Q: What does RPBE//rev-vdW-DF2 give for O3 on Rh(100) (remark: the same calculation in rev-vdW-DF2 missed its lab check on binding energies; a stray imaginary mode, so a lower structure may lie near; some starts fell apart, so it may be short-lived)?
A: The free energy of adsorption with harmonic vibrational contributions at 200 °C and 10 Pa is -0.94 eV, the free energy of adsorption with harmonic vibrational contributions at 300 °C and 10 Pa is -0.70 eV and the free energy of adsorption with harmonic vibrational contributions at 400 °C and 10 Pa is -0.46 eV.

Q: What does rev-vdW-DF2 give for adsorbed C2H2 on Si–Ti-terminated C54-TiSi2(131) (lattice constants ordered a < b < c) (remark: this method missed its lab check on binding energies)?
A: The free energy of adsorption with harmonic vibrational contributions at 200 °C and 10 Pa is -1.60 eV, the free energy of adsorption with harmonic vibrational contributions at 300 °C and 10 Pa is -1.34 eV and the free energy of adsorption with harmonic vibrational contributions at 400 °C and 10 Pa is -1.08 eV.

Q: What does r²SCAN+rVV10//rev-vdW-DF2 give for SiBrI3 adsorbed on the Si-terminated Mo5Si3(110) surface (remark: the same calculation in rev-vdW-DF2 missed its lab check on binding energies)?
A: The free energy of adsorption with harmonic vibrational contributions at 200 °C and 10 Pa is -1.13 eV, the free energy of adsorption with harmonic vibrational contributions at 300 °C and 10 Pa is -0.85 eV and the free energy of adsorption with harmonic vibrational contributions at 400 °C and 10 Pa is -0.57 eV.

Task: estimate the optB88-vdW//rev-vdW-DF2 result for Al(CH3COCHCOCH3)I2 on the Al-terminated (10-11) facet of Ni2Al3 (acac: acetylacetonate) (remark: the same calculation in rev-vdW-DF2 missed its lab check on binding energies; some starts fell apart, so it may be short-lived).
Answer: free energy of adsorption with harmonic vibrational contributions at 200 °C and 10 Pa -1.46 eV, free energy of adsorption with harmonic vibrational contributions at 300 °C and 10 Pa -1.14 eV and free energy of adsorption with harmonic vibrational contributions at 400 °C and 10 Pa -0.81 eV

Task: estimate the r²SCAN+rVV10//rev-vdW-DF2 result for N2 on the Al/Ru-terminated (110) surface of RuAl (remark: the same calculation in rev-vdW-DF2 missed its lab check on binding energies; the slab's lower magnetic state isn't used).
Answer: free energy of adsorption with harmonic vibrational contributions at 200 °C and 10 Pa 0.11 eV, free energy of adsorption with harmonic vibrational contributions at 300 °C and 10 Pa 0.32 eV and free energy of adsorption with harmonic vibrational contributions at 400 °C and 10 Pa 0.54 eV

Q: What does RPBE//rev-vdW-DF2 give for adsorbed AlH2(CH3) on θ-CuAl2(101) with mixed Al/Cu termination (remark: the same calculation in rev-vdW-DF2 missed its lab check on binding energies)?
A: The free energy of adsorption with harmonic vibrational contributions at 200 °C and 10 Pa is 0.16 eV, the free energy of adsorption with harmonic vibrational contributions at 300 °C and 10 Pa is 0.42 eV and the free energy of adsorption with harmonic vibrational contributions at 400 °C and 10 Pa is 0.68 eV.

Q: What does rev-vdW-DF2 give for SiBr3N(CH3)2 adsorbed on Mo/Si-terminated tetragonal MoSi2(110) (remark: this method missed its lab check on binding energies; an adsorbate has partly split)?
A: The free energy of adsorption with harmonic vibrational contributions at 200 °C and 10 Pa is -0.91 eV, the free energy of adsorption with harmonic vibrational contributions at 300 °C and 10 Pa is -0.64 eV and the free energy of adsorption with harmonic vibrational contributions at 400 °C and 10 Pa is -0.37 eV.

Q: What does optB88-vdW//rev-vdW-DF2 give for CH3C(CH2)OH on η2-CuAl(001) with mixed Al/Cu termination (cell axes ordered b < c < a) (remark: the same calculation in rev-vdW-DF2 missed its lab check on binding energies)?
A: The free energy of adsorption with harmonic vibrational contributions at 200 °C and 10 Pa is -0.50 eV, the free energy of adsorption with harmonic vibrational contributions at 300 °C and 10 Pa is -0.22 eV and the free energy of adsorption with harmonic vibrational contributions at 400 °C and 10 Pa is 0.06 eV.

Task: estimate the optB88-vdW//rev-vdW-DF2 result for CH3CH(CH3)NC(CH3)NC(CH3)CH3 adsorbed on Al-terminated NiAl(100) (remark: the same calculation in rev-vdW-DF2 missed its lab check on binding energies).
Answer: free energy of adsorption with harmonic vibrational contributions at 200 °C and 10 Pa -2.10 eV, free energy of adsorption with harmonic vibrational contributions at 300 °C and 10 Pa -1.77 eV and free energy of adsorption with harmonic vibrational contributions at 400 °C and 10 Pa -1.45 eV

Q: What does rev-vdW-DF2 give for C6H6 on Ir(100) (remark: this method missed its lab check on binding energies)?
A: The free energy of adsorption with harmonic vibrational contributions at 200 °C and 10 Pa is -1.82 eV, the free energy of adsorption with harmonic vibrational contributions at 300 °C and 10 Pa is -1.56 eV and the free energy of adsorption with harmonic vibrational contributions at 400 °C and 10 Pa is -1.30 eV.

Task: estimate the rev-vdW-DF2 result for BHF2 on Pt(111) (remark: this method missed its lab check on binding energies; some starts fell apart, so it may be short-lived).
Answer: free energy of adsorption with harmonic vibrational contributions at 200 °C and 10 Pa 0.91 eV, free energy of adsorption with harmonic vibrational contributions at 300 °C and 10 Pa 1.11 eV and free energy of adsorption with harmonic vibrational contributions at 400 °C and 10 Pa 1.30 eV

Q: What does r²SCAN+rVV10//rev-vdW-DF2 give for SiH2(CH3)2 on W(110) (remark: the same calculation in rev-vdW-DF2 missed its lab check on binding energies)?
A: The free energy of adsorption with harmonic vibrational contributions at 200 °C and 10 Pa is -1.51 eV, the free energy of adsorption with harmonic vibrational contributions at 300 °C and 10 Pa is -1.25 eV and the free energy of adsorption with harmonic vibrational contributions at 400 °C and 10 Pa is -0.99 eV.

Task: estimate the rev-vdW-DF2 result for CH3CHNCH3 on the Co/Si-terminated (110) surface of CoSi2 (remark: this method missed its lab check on binding energies).
Answer: free energy of adsorption with harmonic vibrational contributions at 200 °C and 10 Pa -0.28 eV, free energy of adsorption with harmonic vibrational contributions at 300 °C and 10 Pa 0.00 eV and free energy of adsorption with harmonic vibrational contributions at 400 °C and 10 Pa 0.27 eV

Q: What does r²SCAN+rVV10//rev-vdW-DF2 give for SiF2I2 on the Si/Ti-terminated (0001) surface of Ti5Si3 (remark: the same calculation in rev-vdW-DF2 missed its lab check on binding energies; run without spin, with rev-vdW-DF2's change with spin added; the program warned about an electronic state; an adsorbate has partly split)?
A: The free energy of adsorption with harmonic vibrational contributions at 200 °C and 10 Pa is -1.38 eV, the free energy of adsorption with harmonic vibrational contributions at 300 °C and 10 Pa is -1.12 eV and the free energy of adsorption with harmonic vibrational contributions at 400 °C and 10 Pa is -0.85 eV.

Task: estimate the r²SCAN+rVV10//rev-vdW-DF2 result for CH2NH adsorbate on D0₂₃-type ZrAl3(110), Al termination (remark: the same calculation in rev-vdW-DF2 missed its lab check on binding energies).
Answer: free energy of adsorption with harmonic vibrational contributions at 200 °C and 10 Pa -0.58 eV, free energy of adsorption with harmonic vibrational contributions at 300 °C and 10 Pa -0.31 eV and free energy of adsorption with harmonic vibrational contributions at 400 °C and 10 Pa -0.04 eV